crystal  space group  system  method  remark  hole eff. mass (directional harmonic avg.) [m_e]  experiment
AuCuI2 (gold copper iodide)  P3m1  -  DFT-PBE  -  0.217  -
rhombohedral perovskite KNbO3  -  +2% biaxial (0001) strain at constant perpendicular cell length  DFT-PBE  doubtful  1.794  -
LiMg6InO8  P4/mmm  -  r2SCAN+rVV10  doubtful  1.504  -
zinc-blende GaP  F-43m  -  DFT (LDA)  -  0.198  hole mass 0.67 m_e (sphalerite)